[PBEsol] InN₂Y [P4/mmm], biaxially strained by -1% in the (001) plane: DOS at EF = 0.014 states/eV per atom, strain-induced change in total energy = 3.059 meV atom⁻¹, average in-plane stress (tensile positive) = -3.580 GPa
[PBE+D3+SOC] silver subfluoride (Ag₂F) [P3̄m1]: DOS at EF = 0.123 states/eV per atom